a shorted capacitor of wurtzite Ga0.67Sc0.33N (0001) between Mo(110) electrodes, 8 cation planes thick, ordered alloy with zigzag chains of the rarer cation, bcc Mo strained to fit the film, single domain, at the interface that the polarization points toward
functional: r²SCAN+rVV10
remark: not checked against measurements; the electrode is strained by up to 5.2%; an interface reacted; the film reconstructed here
areal density of contacts from the film's Sc to the electrode's Mo: 10.6 per nm²
shortest length of contacts from the film's Sc to the electrode's Mo: 2.83 Å
mean length of contacts from the film's Sc to the electrode's Mo: 3.47 Å